GGA-PBEsol run on Ga3AlN2P2 [P3m1], neutral N vacancy (next to 4 Ga), 32-atom cell finished: computed HOMO-LUMO energy gap ΔEHL = 0.000 eV